Simulation summary

amorphous InGaZnO4 of low density (5.53 g/cm³), Zn atom (bonded to 4 O at 1.93 to 2.02 Å), defect-free, quenched sample 6 by HSE06 on r2SCAN geometries (remark: such values missed their lab check; a learned potential made the glass) → ⁶⁷Zn quadrupole coupling C_Q (eQV_zz/h) -27.6 MHz